Calculated properties

Within r2SCAN, SiGe3C4 (Pm) is found to have an average Si nearest-neighbor distance of 1.957 Å and an average Ge nearest-neighbor distance of 2.097 Å.